| Crystal | Symmetry | System | Functional | Remark | Result |
|---|---|---|---|---|---|
| Ge(100)-(2×1) surface with one OH and one H per dimer (all OH on the same side of the dimer row) | - | etch step (*Ge)2(*GeH)Ge(OH) + HCl(g) → (*Ge)2(*GeH)GeCl + H2O(g) (HCl replacing OH), at the Ge that starts bonded to O at 1.80, Ge at 2.44, Ge at 2.45 and Ge at 2.52 Å, whose 1.80 Å bond breaks, 1.28 nm² cell | r2SCAN+rVV10 | the saddle covers only a later part of the step | Ge-Cl distance at the transition state (a bond that the reaction forms) 2.41 Å; O-H distance at the transition state (a bond that the reaction forms) 0.97 Å; chlorine–hydrogen separation in the transition state for the bond that breaks 2.35 angstrom; germanium–oxygen separation in the transition state for the bond that breaks 2.32 angstrom |
| alpha-cristobalite SiO₂ (101) surface, single silanol coverage 4.9 /nm² | - | reaction O-H* + Cu(dmap)2 → O-Cu(dmap)* + Hdmap (first ligand exchange; dmap = 1-dimethylamino-2-propoxo), 1.63 nm² surface cell | RPBE//r2SCAN+rVV10 | not checked against measurements | adsorption energy before reaction, E(adsorbed) − E(separated) -0.19 eV; ΔE_rxn from the separated reactants to the separated products 0.04 eV; overall reaction energy at the best site found, separated reactants to separated products -0.06 eV; pre-desorption reaction energy, from separated reactants to adsorbed products 0.05 eV; desorption energy E_des (gaseous product) -0.02 eV |
| wurtzite AlN co-doped with Mg (25% of cation sites) and Ta (12.5% of cation sites) | - | fully relaxed Al₃₀Mg₁₂Ta₆N₄₈ supercell, one special quasi-random structure | r2SCAN meta-GGA | - | longitudinal bulk acoustic wave velocity along the c axis, open circuit 7.93 km s⁻¹ |
| the reaction N2H4* → 2 NH2* on Ru(0001) precovered with 9.8 NH per nm² | - | 1.02 nm² cell | optB88-vdW//rev-vdW-DF2 | not checked against measurements; the layer rearranges into a higher form than its reference, and a lower one may exist | ΔE_r (each adsorbed species calculated separately) -1.02 eV |
| 4H-carborundum | P6₃mc | tantalum at the silicon position (Ta_{Si}), most stable geometry for each charge state | r2SCAN meta-GGA | not checked against measurements | relaxation volume at charge +1, Fermi level at the top of the valence band 7.3 Å³; relaxation volume at charge +1, Fermi level at the bottom of the conduction band 7.7 Å³; dΔE_f/dε for (001) in-plane biaxial strain (positive in tension), q = +1, ε_F = 0 at the VBM -265 meV/%; strain sensitivity of the charged-state formation energy at the VBM, q = +1, uniaxial tensile stress along [100], signed per unit tensile strain -106 meV/% |
| adlayer of atomic Ni on Ni-terminated δ-Ni2Si(100) (axes b < a < c) | - | surface cell area 1.05 nm² | rev-vdW-DF2 | not checked against measurements; lies above a mixture of thinner and denser layers in rev-vdW-DF2; the program warned about an electronic state | ΔE_f per adsorbate at 15.3 nm^-2 vs. Ni(s), mean 0.25 eV |
| beta-Si3N4 | P63/m | Ge on N's site, charge +2, spin 1/2, on the N site with 3 Si at a mean 1.73 Å, about C1 symmetry, nucleus: N with 3 Si at 1.70 to 1.75 Å, 2.83 Å from the atom with the most spin | PBEsol on HSE06 geometries | this charge is never the stable one | isotropic hyperfine parameter A_iso of ¹⁴N 11.9 MHz; b(¹⁴N) in A∥ = a + 2b 5.16 MHz; ¹⁴N quadrupole coupling constant e²qQ/h -1.66 MHz; Voronoi spin population of the atom 0.097 electrons |
| gas-phase dissociative ionization e⁻ + SiH3(nPr) → SiH3⁺ + nPr + 2 e⁻ | - | - | ωB97M-V//ωB97X-D3(BJ) | not checked against measurements | reaction threshold energy from thermochemistry at 0 K 11.61 eV |